Simulation summary

| Crystal | Space group | Case | Functional | Remark | Result |
|---|---|---|---|---|---|
| the first intermediate in the aqueous cleavage of the Si-O bond of Si(OH)2F-OSiH3 (a cluster model of SiO2) by HF2⁻ | - | 4 further explicit waters, etchant at 1 mol/L, associative path; at this point: adduct | B3LYP-D4/C-PCM | - | Si–O(leaving group) distance 1.679 Å |
| gallium mononitride (GaN) | - | P substituting for N neighboring Mn substituting for Ga, lowest-energy configuration for each charge state | DFT (r2SCAN) | not checked against measurements | charge-state +1 relaxation volume, Fermi level pinned to the valence band edge 12.7 Å³; relaxation volume in charge state +1 with the Fermi level at the conduction band minimum 18.4 Å³; linear strain dependence of the formation energy under in-plane biaxial tension on (001), defect charge +1, Fermi level pinned at the valence band edge -330 meV/%; strain derivative of the defect formation energy for uniaxial stress along [100] (tensile strain positive), charge state +1, EF at the VBM, minimum over defect orientations -155 meV/%; maximum strain derivative of the defect formation energy over orientations, uniaxial tension along [100], charge state +1, Fermi level at the VBM -90 meV/% |
| cyclo-CH2CH2CH2CH2CH2CH2CHCH adsorbed on Ir(100) | - | - | rev-vdW-DF2 | - | closest C(ads)–Ir(surf) contact 2.15 Å; largest C-C bond length inside the adsorbate 1.55 Å |
| M-phase (P21/c) HfO2 (-111) film with 6 layers of metal ions and vacuum on both sides | - | H2O-covered faces (2 per face), doped with 2 Gd on Hf sites and 1 O vacancy per 44 Å² cell, dopants in the topmost cation layer | r²SCAN+rVV10 | not checked against measurements | solution energy E_sol referenced to C-type Gd2O3 and monoclinic HfO2 -0.215 eV per Gd |
| β-gallium sesquioxide | C2/m | Mg substituting for Ga neighboring Al substituting for Ga, lowest-energy configuration for each charge state | DD-r²SCAN | not checked against measurements | charge-state +1 relaxation volume, Fermi level pinned to the valence band edge 2.2 Å³; relaxation volume in charge state +1 with the Fermi level at the conduction band minimum 9.4 Å³ |
| amorphous In-Ga-Zn oxide (In:Ga:Zn = 3:1:1) | - | O atom (bonded to 3 In and 1 Zn at 2.02 to 2.15 Å), defect-free, quenched sample 6 | HSE06 on r²SCAN geometries | such values missed their lab check; a learned potential made the glass | ¹⁷O NMR quadrupolar coupling parameter C_Q -1.92 MHz |
| normal spinel magnesium aluminium oxide | - | vanadium substituting for Mg | DFT (r2SCAN) | - | V local moment for q = +1 (PAW sphere) 1.84 μ_B; V local moment for q = 0 (PAW sphere) 2.58 μ_B; V local moment for q = -1 (PAW sphere) 2.98 μ_B |
| CH3OH* dissociation into CH2OH* + H* on the Ru(0001) surface at an acac coverage of 2.5 nm⁻² | - | 1.59 nm² cell, acac: acetylacetonate | harmonic transition-state theory on optB88-vdW//rev-vdW-DF2 | the same calculation in rev-vdW-DF2 missed its lab check on clean surfaces' barriers; the barrier may be too high, as the path starts above the reactants' lowest state | log10 of the forward rate constant in s⁻¹ at 200 °C 2.4; log10 of the forward rate constant in s⁻¹ at 300 °C 4.1; log10 of the forward rate constant in s⁻¹ at 400 °C 5.3; common logarithm of the rate constant of the back reaction in s⁻¹ per site, at 300 °C and unit coverages 3.4; log10 of the reactive sticking coefficient at 300 °C, neglecting site blocking by the layer -5.6 |